Computed values

Pd4CuAl in C2/m, no. 12 by DFT (r2SCAN) => mean atomic volume 14.0 Å^3/atom
TiSn15O32 in Fmmm, no. 69 by B3LYP => mean atomic volume 12.2 Å^3/atom